transition-state theory on optB88-vdW//r2SCAN+rVV10 predicts that the reaction BCl3 → BCl2* + Cl* on amorphous SiO2 after drying, with exposed, strained Si and a free OH coverage of 1.4 per nm² (1.45 nm² surface unit cell, gas-phase pressure of 10 Pa) (remark: r2SCAN+rVV10 missed its lab check on sticking probabilities; one patch of a glass that a learned potential made; the slab has a lower form) has a k_B T² d ln k/dT for the reaction from the adsorbed state at 250 °C of 0.29 eV, a lg(k/s⁻¹) for the reaction starting from the adsorbed state, 250 °C of 10.2, a log10 of the rate constant of the reverse reaction in s⁻¹ at 250 °C of -1.8 and a log10 of the gross forward rate per site in s⁻¹ at 250 °C, not corrected for the reverse reaction of 2.5.